formula & space group & case & functional & remark & result \\
\hline
4H-SiC & - & $\mathrm{Fe_{i}}$ defect, 4H polytype, charge +1, spin 3/2, about C3v symmetry, nucleus: Fe with 6 C at 2.08 to 2.37 Å and 6 Si at 2.15 to 2.48 Å, part of the defect and with the most spin & r²SCAN on HSE06 geometries & transition-metal guests' couplings missed their lab check; the orbital term is left out, and may be large & isotropic component of the ⁵⁷Fe A tensor -12.7 MHz; axial component T of the ⁵⁷Fe hyperfine tensor (A∥ = a$_{iso}$ + 2T) 2.88 MHz \\
CH$_3$C(CH$_3$)N* dissociation to CH$_3$C(CH$_2$)N* + H* over the hexagonal MoSi$_2$(10$\bar{1}$1) surface with Si termination & - & - & harmonic transition-state theory on RPBE//rev-vdW-DF2 & - & 200 °C forward rate constant, log10(k/s⁻¹) -0.7; 300 °C forward rate constant, log10(k/s⁻¹) 1.6; 400 °C forward rate constant, log10(k/s⁻¹) 3.2; log10 of the reverse reaction rate per site in s⁻¹ at unit coverages and 300 °C 4.8 \\
MnP-type NiSi & Pnma & C migration by the interstitial mechanism, path: the lowest for long-range travel along one line & RPBE & a rival form or path lies close; not checked against measurements & migration volume (positive if pressure raises the barrier) 2.0 Å^3; dE_m/dε for in-plane biaxial strain, (001) plane (ε > 0 in tension) -67 meV/%; dE_m/dε (uniaxial stress ∥ [100], tensile ε > 0) -85 meV/% \\
the aqueous cleavage of the Si-N bond of Si(NH2)2(OH)-NHSiH3 (a cluster model of silicon nitride) by H3PO4 & - & 3 further explicit waters, etchant at 1 mol/L, an alternative to the lowest path found, associative path & PBE0-D3(BJ)/SMD//B3LYP-D4 & this method missed its lab check; ωB97M-V's Si-N barriers are far below those from measured etch rates & maximum Gibbs energy rise from the reactants or any minimum to a later transition state at 25 °C 51.1 kJ/mol \\
InGaZnO$_4$ in the amorphous phase & - & Zn atom (bonded to 4 O at 1.91 to 2.11 Å), undefected host, quenched structure no. 2 & LAK on r²SCAN geometries & such values missed their lab check; a learned potential made the glass & zinc-67 quadrupolar coupling C_Q -23.7 MHz \\
the gas-phase dissociative electron attachment e⁻ + ZrEtCl2 → ZrEtCl⁻ + Cl & - & - & CCSD(T)//ωB97X-D3(BJ) & not checked against measurements & thermodynamic threshold (T = 0 K) 4.41 eV \\
reaction Ir(CH2CHCH2)3(g) + AlCl3(g) + 3 H2(g) → IrAl(s) + 9/2 C2H4(g) + 3 HCl(g) & - & - & ωB97M-V with measured sublimation enthalpies and rev-vdW-DF2's formation energy of the solid & this method missed its lab check & ΔH$_r$ at 298 K 1.15 eV \\
gas-phase dissociative ionization e⁻ + NHiPr → MeCH=NH⁺ + CH3 + 2 e⁻ & - & parent molecule: isopropylaminyl radical & CCSD(T)//ωB97X-D3(BJ) & not checked against measurements & thermodynamic threshold (T = 0 K) 10.16 eV \\
surface step Al(CH$_3$)$_3$Cl* + Rh(CO)$_2$* → Al(CH$_3$)$_2$Cl* + Rh(CH$_3$)(CO)$_2$* on the Al/Rh-terminated (110) face of RhAl & - & - & harmonic transition-state theory on optB88-vdW//rev-vdW-DF2 & the same calculation in rev-vdW-DF2 missed its lab check on barriers & log10 of the reverse reaction rate per site in s⁻¹ at unit coverages and 300 °C 5.9 \\
H interstitial in an electrode/dielectric/electrode stack of (001)-oriented monoclinic HfO$_2$ between Ti$_3$AlC(001) & - & separation of 1.8 Å from the electrode's top atomic plane facing interface 1, areal concentration 7.5×10¹³ cm⁻² & r2SCAN & one site in one model; only its sign was checked against measurements & electron Schottky barrier shift (positive if the effective work function rises) 0.03 eV \\
wurtzite GaN & P63mc & Sc on Ga's site next to interstitial H, charge +1, Cs symmetry, local vibrational mode: the highest of 5, mainly a stretch of N-H & r2SCAN & - & harmonic frequency shift on replacing the defect's hydrogen with deuterium -900.2 1/cm; harmonic isotopic frequency ratio ω_H/ω$_D$ (D substituted for the H atom of the defect) 1.369; harmonic wavenumber shift Δν for ¹⁵N-for-¹⁴N substitution at one nitrogen atom 1.02 Å from the defect's hydrogen -7.2 1/cm \\
aqueous cleavage of the Si-O bond of SiF2-O in the ring SiF2O(SiH2O) (a cluster model of strained SiO2) by water & - & associative route in pure H₂O, 3 explicit waters in addition to the reactants & DLPNO-CCSD(T)/CBS//B3LYP-D4 plus ωB97M-V/SMD solvation & this method missed its lab check; no saddle was found, so a constrained structure stands in for it; in ωB97M-V/SMD it lies below a neighboring minimum, so is no barrier from that side & relative Gibbs energy of TS1 (Si-O formation, 25 °C, separated reactants taken as zero) 25.3 kJ/mol \\
HfO$_2$:(Y,F) in the polar Pca2₁ phase, 6.25% cation-site Y and 3.12% anion-site F & - & stress-free, one Hf$_{30}$Y$_2$O$_{62}$F$_2$ SQS, homogeneous ferroelectric reversal along the tetragonal-mediated path & r²SCAN+rVV10 & the tetragonal structure is distorted & cell volume per cation at the saddle point 33.59 Å^3; calculated band-gap energy (at the transition state) 5.1 eV \\
outward nitrogen transport at the (111)-oriented copper surface & - & N coverage 2.0 nm⁻², lowest-energy subsurface site (depth ≤ 2.15 Å) → lowest-energy adsorption site & BEEF-vdW on rescaled rev-vdW-DF2 geometries & - & overall classical barrier height (ZPE excluded) 0.25 eV \\
gaseous Mo(cod)(CO) & - & name: carbonyl(1,5-cyclooctadiene)molybdenum & ωB97M-V//ωB97X-D3(BJ) & not checked against measurements & ionisation energy (vertical) 6.17 eV; adiabatic ionisation energy 5.73 eV; VEA 0.21 eV; EA_ad 0.88 eV; anion vertical electron detachment energy (VEDE) 1.37 eV \\
H transfer from NH$_3$* to hfac* to form Hhfac* and NH$_2$* on the Ir(211) surface & - & Hhfac: hexafluoroacetylacetone (enol), hfac: hexafluoroacetylacetonate & harmonic transition-state theory on optB88-vdW//rev-vdW-DF2 & the same calculation in rev-vdW-DF2 missed its lab check on barriers; a lower minimum lies just before the saddle & common logarithm of the rate constant of the forward reaction in s⁻¹ per site, at 200 °C and unit coverages 0.7; common logarithm of the rate constant of the forward reaction in s⁻¹ per site, at 300 °C and unit coverages 2.7; common logarithm of the rate constant of the forward reaction in s⁻¹ per site, at 400 °C and unit coverages 4.2 \\